Within RPBE ΔSCF on r2SCAN+rVV10 geometries, a W atom (bonded to 4 N, and to Ru of the surface) of intact adsorbed W(NtBu)2(NMe2)2 on clean Ru(0001) (surface coverage 0.63 nm⁻²) (remark: not checked against measurements; partly dissociated, with a bond stretched by over 18%; at best metastable, as a reacted form is lower; less sure for a transition metal in a compound) is found to have a core-level W 4f7/2 binding-energy shift (relative to W bonded to 4 N in gaseous W(NtBu)2(NMe2)2, after adding the adsorbate-free surface's work function) of -0.79 eV.

Within r2SCAN+rVV10, the reaction Ge-Se + H2 → Ge-H + H-Se of one molecule with one Ge-Se bond in non-crystalline GeSe2 (transition structure for scission of a representative 2.36 Å bond in a 102° Ge–Se–Ge bridge, target Ge bound to 4 Se, departing Se to 2 Ge) (remark: a learned potential made the glass) is found to have a Bader effective charge of the Ge being attacked of 1.06 e, a Bader charge of the leaving selenium of -0.57 e, a partial charge (Bader) on the attacking H of the molecule of -0.20 e and a Bader charge on the transferred H atom of 0.15 e.

Within DFT-HSE06, interstitial O near the interfaces of HfO2 on an interfacial SiO2 layer on Si(110) (0.4 Å deep in the Si from interface 1, upper Si(110) surface facing SiO2, bonds to 2 Si at charge 0 vs. 2 Si at charge -2) (remark: one site in one model) is found to have a total spin magnetization in charge state 0 of 0.00 μB, a shortest bond length of the O atom, to Si, charge state 0 of 1.608 Å and an IAO partial charge on O (charge state 0) of -0.91 e.

Within optB88-vdW on rev-vdW-DF2 geometries, an ordered monolayer of the amine C8H19N (R-NH2 → RNH2*, R = octyl) on bare Cu(110) (4.46 molecules per nm², 2 per cell) (remark: not checked against measurements; noisy by about 0.05 eV) is found to have a surface work function prior to functionalisation of 4.74 eV.

A C_Al-Y_Al pair in alpha-aluminium oxide (charge -1, C1 symmetry, local vibrational mode: the highest of 2 found about its light atoms) was studied in DFT-r2SCAN (remark: the structure may be metastable in r2SCAN), where its mode kinetic energy fraction on the defect C equals 0.72, its normalized kinetic energy distribution (KED) weight in the mode for a neighboring O atom 1.46 Å away from the defect's C equals 0.12, its normalized kinetic energy distribution (KED) weight in the mode for a neighboring O atom 1.49 Å away from the defect's C equals 0.06, its normalized kinetic energy distribution (KED) weight in the mode for a neighboring O atom 1.52 Å away from the defect's C equals 0.04 and its inclination to the c axis of the motion of the carbon atom in the defect equals 19 deg.

Within ωB97M-V//ωB97X-D3(BJ), the gas-phase formation of TiH2Br2 and AlH2Br from TiHBr3 and AlH3 via ligand exchange (remark: not checked against measurements) is found to have a molar reaction enthalpy ΔrH at T = 298 K of 26.7 kJ mol⁻¹, a ΔGr at 1 bar and 100 °C of 17.7 kJ mol⁻¹, a ΔGr at 1 bar and 200 °C of 14.7 kJ mol⁻¹, a ΔGr at 1 bar and 300 °C of 11.5 kJ mol⁻¹ and a ΔGr at 1 bar and 400 °C of 8.2 kJ mol⁻¹.

Within ωB97M-V/C-PCM//B3LYP-D4, the aqueous cleavage of the Mo-O bond of MoO2(OH)-OMoO2OH (a cluster model of MoO3) by H2O2 (keeping its O-O bond) (3 further explicit waters, etchant at 1 mol/L, a path on which the metal first binds the new group) (remark: this method missed its lab check; includes the metal's uptake of water; the metal may hold too few waters; forms with a further bridge, which can be much lower, were left out) is found to have a G_rel of the reactant complex (RC) at 25 °C, with the infinitely separated reactants set to zero of -20.9 kJ mol⁻¹, a free energy of the Mo–O bond-forming transition state TS1 relative to the isolated reactants at 25 °C of 8.2 kJ mol⁻¹, a ΔG(INT1) at 25 °C relative to separated reactants (scissile bond intact, incoming non-water ligand coordinated to the metal) of -11.2 kJ mol⁻¹, a ΔG of the second intermediate vs. separated reactants (bond intact, new ligand other than H2O on the metal, 25 °C) of -20.4 kJ mol⁻¹ and a ΔG(separated reactants → H-transfer TS3) at 25 °C of 12.3 kJ mol⁻¹.

gaseous TaH2Cl (name: chlorodihydridotantalum) was studied in G0W0@ωB97X-D3(BJ)//ωB97X-D3(BJ) (remark: not checked against measurements), where its binding energy of occupied level 7 counted down from the HOMO, degenerate levels counted once equals 14.0 eV and its binding energy of occupied level 8 counted down from the HOMO, degenerate levels counted once equals 25.1 eV.

Zn at the Ir(111)/TaN(0001) coincidence interface with Ta-terminated WC-type TaN (solute occupying the most open Ir site, one per 1.02 nm², surface cells matched 16:13, rotated by 13.9°, TaN strained 2.7% and 2.7%) was studied in DFT-r2SCAN (remark: not checked against measurements; an idealized interface, with no sites tried inside the TaN), where its solute binding energy relative to a substitutional site in bulk Ir, negative if bound equals 0.26 eV.

Within r2SCAN on HSE06 geometries, S on O's site in HfZrO4 (Pc) (polar orthorhombic phase, Hf and Zr in alternate (001) planes, charge +3, spin 1/2, on the O site with 2 Hf and 1 Zr at a mean 2.11 Å, about C1 symmetry, nucleus: Hf with 6 O at 1.97 to 2.31 Å and 1 S at 2.51 Å, 2.51 Å from the atom with the most spin) (remark: this charge is never the stable one; the isotropic part lacks core polarization) is found to have a Hf-177 isotropic HFCC of 91.0 MHz and a dipolar ¹⁷⁷Hf hyperfine coupling constant T (A∥ = a_iso + 2T) of 13.6 MHz.

SiH2I2 adsorbed on θ-TaN(0001), with a full layer of NH in the places of the next N (coverage 1.12 per nm², intact) was studied in r2SCAN+rVV10 (remark: an idealized termination; at best metastable, as a reacted form is lower in r2SCAN+rVV10), where its Q_Bader(adsorbate), net equals 0.02 e and its Φ(with adsorbate) − Φ(without adsorbate) equals 0.07 eV.

Within optB88-vdW//rev-vdW-DF2, the reaction Zr(CH3)2Cp2(g) + 2 SiH3N(CH3)2(g) → ZrSi2(s) + 2 CH3NCH2(g) + 6 C2H4(g) (remark: this method missed its lab check, putting depositions too far uphill) is found to have a reaction energy (electronic) of 4.00 eV, a reaction free energy ΔG(T = 200 °C, pi = 1 bar for each gas) of 0.38 eV, a reaction free energy ΔG(T = 300 °C, pi = 1 bar for each gas) of -0.38 eV and a reaction free energy ΔG(T = 400 °C, pi = 1 bar for each gas) of -1.13 eV.

Within rev-vdW-DF2, the reaction Ir(EtCp)(cod)* → Ir(cyclo[CCH2CH2CHCHCH2CH2CH])(EtCp)* + H* on Ir(111) precovered with 5.6 CO per nm² (1.61 nm² cell, cod: 1,5-cyclooctadiene) (remark: this method missed its lab check on clean surfaces' barriers; the barrier may be too high, as the path starts above the reactants' lowest state) is found to have an ETS − EIS, with the adsorbed reactant as initial state of 1.09 eV and a change in transition-state energy from the clean surface, with both energies relative to the gas of 0.50 eV.

The 24 In atoms in amorphous In-Zn oxide (In:Zn = 1:2) (defect-free, quenched sample 3) was studied in DFT-r2SCAN (remark: not checked against measurements; a learned potential made the glass), where its mean initial-state ΔEB(In 1s) for the 9 sites with In–O coordination number 5 (zero at the mean of all In sites) equals 0.11 eV and its mean initial-state ΔEB(In 1s) for the 14 sites with In–O coordination number 6 (zero at the mean of all In sites) equals -0.09 eV.

H on P's site in InAl3P4 (P-43m) (an ordered alloy) was studied in DD-RSH-CAM (remark: a charge may not be stable), where its acceptor ionization energy (0/−1) equals 2.19 eV, its (0/−1) thermodynamic transition level below the conduction band edge equals 0.36 eV, its (−1/−2) thermodynamic transition level above the valence band edge equals 2.37 eV and its (−1/−2) thermodynamic transition level below the conduction band edge equals 0.17 eV.

Ta segregated at the Σ9 (114)[1-10] symmetric tilt grain boundary in fcc Rh (substitutional for Rh in the GB plane, 1.23 nm² per solute) was studied in DFT-r2SCAN (remark: this method missed its lab check), where its solute binding energy relative to a substitutional site in bulk Rh, negative if bound equals -0.01 eV.

2H-MoS2 (P63/mmc) with a substitutional Sb_S density of 3.7×10²⁰ cm⁻³ (1% of the S sublattice) (layered crystal in bulk form, neutral dopant superlattice, r2SCAN+rVV10 cell parameters of the undoped host, SOC excluded) was studied in LAK on r2SCAN+rVV10 geometries (remark: not checked against measurements), where its VBM position above EF in the charged, jellium-compensated undoped cell with the same hole count equals 0.243 eV.

Within DFT-r2SCAN, a Ga atom (bonded to 4 O; to 5 O without the defect; 3.21 Å from the defect) at interstitial H (charge -1; as H on metal; nearest metals Ga at 1.7 Å, In at 1.9 Å, Ga at 3.1 Å, Ga at 3.2 Å and In at 3.2 Å) in amorphous In-Ga oxide (In:Ga = 1:2) (remark: not checked against measurements; a learned potential made the glass; usually not the lowest form at this charge; includes a lasting rearrangement of the glass; without the cell's charged background, about 0.2 eV higher per unit of positive charge; with the core hole its sign may differ) is found to have a ΔEB(Ga 1s, initial state) with respect to the pristine-film Ga average of 0.07 eV and a defect-induced initial-state shift in the Ga 1s binding energy of the same atom of -0.05 eV.

A B_Mg-Vac_Mg pair in rock salt magnesia (charge -1, Cs symmetry, atom: the defect's B, with 3 O and 2 Mg as neighbours) was studied in DFT-r2SCAN, where its highest local vibrational mode (LVM) frequency with only this atom allowed to move equals 1108 1/cm, its second-highest vibrational wavenumber from the single-atom partial Hessian (all other atoms frozen) equals 890 1/cm and its single-atom vibrational frequency in the softest direction with all other atoms frozen equals 622 1/cm.

The band of the bend of OH bonded to Hf and Si (one mode per cell) at the reacting site before the step O-H* + O-HfI3* → (O)2HfI2* + HI (earlier: HfI4 binds at O-H and loses I as HI) on amorphous SiO2 surface with 4.1 OH groups per nm² (simulation cell of 1.5 nm²) was studied in DFT-PBEsol (remark: such values missed their lab check in r2SCAN+rVV10; one small patch, and a learned potential made the glass), where its harmonic vibrational wavenumber ν̃ equals 1166 1/cm.

An O atom (bonded to 2 In and 2 Zn; 2.79 Å from the defect) at an O vacancy holding one H (charge -1; as H on metal; the missing O was bonded to 2 In, 1 Ga and 1 Zn; nearest metals Ga at 1.8 Å, In at 2.1 Å, In at 2.2 Å, Zn at 2.2 Å and In at 3.5 Å) in amorphous In-Ga-Zn oxide (In:Ga:Zn = 5:1:3) was studied in DFT-r2SCAN (remark: not checked against measurements; a learned potential made the glass; it may ionize in a larger cell; metals trap two of the electrons, and in HSE06 such forms are almost never as stable as charge +1; without the cell's charged background, about 0.2 eV higher per unit of positive charge; with the core hole its sign may differ), where its ΔEB(O 1s, initial state) with respect to the pristine-film O average equals -0.46 eV and its defect-induced initial-state shift in the O 1s binding energy of the same atom equals -0.06 eV.

Within DFT-r2SCAN, an O atom (neighbours Ga at 1.81 Å (which has 4 O), Zn at 1.94 Å (3 O), In at 2.09 Å (5 O); 2.86 Å from the defect) at an O vacancy (charge 0; the missing O was bonded to 1 Ga and 3 Zn; nearest metals Zn at 1.6 Å, Ga at 1.7 Å, Zn at 2.3 Å, Zn at 2.5 Å and In at 3.2 Å) in a-InGaZnO (In:Ga:Zn = 3:2:1) (remark: such values missed their lab check; a learned potential made the glass) is found to have a C_Q(¹⁷O) of 4.80 MHz and an asymmetry ηQ of the quadrupole coupling tensor of 0.33.

the transition state of the gas-phase silylation VOCl3 + SiH2Cl2 → VO(SiHCl2)Cl2 + HCl (singlet path) was studied in ωB97X-D3(BJ), where its forming H–Cl bond length equals 1.41 Å and its H–Cl Mayer bond order (forming bond) equals 0.60.

a free-standing (101) film of 5 cation layers cut from non-polar orthorhombic (Pbcn) ZrO2 (indexed on a 5.0 × 5.6 × 5.2 Å cell, bare) was studied in r2SCAN+rVV10 (remark: not checked against measurements; the Pbcn crystal isn't quite a minimum; it may have no barrier to the lower form; only metastable; the k-mesh can miss a band edge), where its EA (bulk band edge, higher-vacuum-level surface) equals 1.53 eV and its electron affinity from the bulk CBM at the surface with the lower vacuum level equals 1.16 eV.